tetragonal HfO₂:Mg,W (P42/nmc, 6.25% Mg and 6.25% W relative to all cations), no applied stress, one SQS realization with cell contents Hf₂₈Mg₂W₂O₆₄ by GGA-PBEsol (remark: the same calculation in r2SCAN+rVV10 missed its lab check; the tetragonal cell is distorted, and is tetragonal only on average) → energy relative to the polar Pca21 phase 38.5 meV per formula unit
rock-salt magnesium oxide, gallium–hydrogen defect pair (Ga_Mg–Hᵢ), charge -1, spin 1/2, about C3v symmetry, nucleus: Mg with 6 O at 2.01 to 2.12 Å, 4.29 Å from the atom with the most spin, mean of 3 alike by HSE (remark: this charge is never the stable one; the isotropic part lacks core polarization) → isotropic ²⁵Mg hyperfine coupling a -7.25 MHz, axial ²⁵Mg hyperfine coupling b (A∥ = a + 2b) -0.40 MHz